{"formula": "amorphous Hf58Sr42 oxynitride with 35% N", "xc": "r2SCAN+rVV10", "remark": "a learned potential made the glass; this method failed its lab check; its conductivities tend to be low", "harmonic (Allen-Feldman) thermal conductivity at 600 K [W/(m K)]": 0.746}
{"formula": "melt-quenched amorphous Al0.47Si0.35Ba0.18O1.585", "xc": "r2SCAN+rVV10", "remark": "a learned potential made the glass; this method failed its lab check; its conductivities tend to be low", "harmonic (Allen-Feldman) thermal conductivity at 600 K [W/(m K)]": 0.920}